formula	space group	method	N(E) within ~0.2 eV of E_F [states/eV per atom]	average Fermi velocity [10⁵ m/s]
rocksalt ZrC	Fm-3m, #225	DFT-LDA	0.155	5.522